We ran r2SCAN+rVV10//rev-vdW-DF2 on the reaction AlH(CH₃)₂* → AlH(CH₃)* + CH₃* on Al/Sc-terminated Al₃Sc(111) precovered with 5.2 I per nm² (simulation cell of 1.16 nm² in the surface plane) (remark: this method puts whole depositions too far uphill; an adsorbed state may be short-lived) and found that its reaction energy with each species adsorbed separately is -0.08 eV.